Calculated properties

We ran r²SCAN on Ni11Co4La3 (#65) and found that its largest atomic moment is 1.94 μB, its size of the spin polarisation at Fermi level is 40 % and its lead of parallel spins over the best other order is 12 meV per magnetic atom.
When Zn2Ru4Fe2Mo2TiSb (#139) is calculated with r²SCAN, the formation energy is -0.14 eV/atom.